DFT results

According to hybrid DFT (HSE06), TiO2 in P42/nmc (at a pressure of 8 GPa) has a computed E_gap of 3.9 eV. Experiment gives TiO2 (phase not stated) at ambient pressure a band gap of 3.05 eV (above 800 K). At the PBE+D3(BJ) level, Pt3Se4Te2 in P-3m1 (P-3m1 site ordering, fraction of unlike pairs = 33%) shows a computed E_gap of 0.0 eV.